First-principles data

KF (Pm-3m), O atom occupying a F lattice site (OF), 1 in 16 by PBEsol+SOC => net spin moment of the cell 0.999 μB, largest spin moment on one atom 0.710 μB, largest orbital moment on one atom, in size 0.236 μB
Rh3AuZn4 (Pmmm), Al atom occupying a Zn lattice site (AlZn) (next to 4 Au and 4 Rh), 1 in 16 by DFT-PBEsol => substitution energy -1.11 eV